First-principles data

| Crystal | Symmetry | Method | Real relative permittivity (n² − k²) at 633 nm | ε2 at 633 nm |
|---|---|---|---|---|
| In (indium) | No. 69 | r²SCAN | -33 | 18 |
| Pd2BaLiGe2 | No. 164 | r²SCAN | -0.36 | 16 |
| Rh3Zn2Ga | P4/mmm | r²SCAN | 0.54 | 15 |
| InAuNi2 | No. 123 | r²SCAN | -4.0 | 16 |
| GaIn4Mg4 | No. 139 | r²SCAN | -39 | 17 |
| Ir2TaCa | No. 123 | r²SCAN | 4.6 | 15 |
| NbTa5C6 | No. 12 | r²SCAN | -8.5 | 9.2 |
| La5PtSb2 | Pbam | r2SCAN+rVV10 | -0.33 | 12 |
| Zn7Ag5Ca | No. 44 | r²SCAN | -21 | 8.4 |
| GaMo2Ti3 | No. 65 | r²SCAN | 0.75 | 31 |
| Ni2TaTe2Se | No. 11 | r2SCAN+rVV10 | 9.1 | 12 |
| Mo3B2 | No. 127 | r²SCAN | -8.9 | 24 |